Simulation summary

Compound; Case; Theory; Remark; Migration energy barrier to a distance of 10 Å, referenced to the lowest site [eV]
an extra Al atom in amorphous SiO2 of low density; charge 0, mean over cells; DD-PBE0 on r2SCAN geometries; "not checked against measurements; the glass is a bond-switching model"; 2.68